Computed values

- clean NiSi(010) surface (indexed in Pnma with b as the shortest axis), surface Ni atom (bonded to H and 4 Si, and to Si of the adsorbate; 0.3 Å above the adsorbate-free surface's top heavy atom) beside intact adsorbed SiH(NMe2)3, coverage 0.89 per nm²: PBEsol ΔSCF on r2SCAN+rVV10 geometries (remark: its lab check passed, but had no case like this; the thin slab distorts; the surface is metastable, as it has a lower form; its calibration, in a metal, may not carry over; at best metastable, as a reacted form is lower) nickel 2p3/2 electron binding energy below the Fermi level after calibration against a single experimental peak 853.71 eV
- clean NiAl(110), surface Ni atom (bonded to 6 Al and 4 Ni, and to Cl of the adsorbate; 0.2 Å below the adsorbate-free surface's top heavy atom; one of 2 alike) beside reacted GeCl4 (split into Cl3Ge (on Al and Ni) and Cl (on Al and Ni)), coverage 1.08 per nm²: PBEsol ΔSCF on r2SCAN+rVV10 geometries (remark: its lab check passed, but had no case like this; other products may be lower) nickel 2p3/2 electron binding energy below the Fermi level after calibration against a single experimental peak 852.46 eV, nickel 2p3/2 core-electron binding energy shift (ΔCEBE) from the same level in the substrate -0.41 eV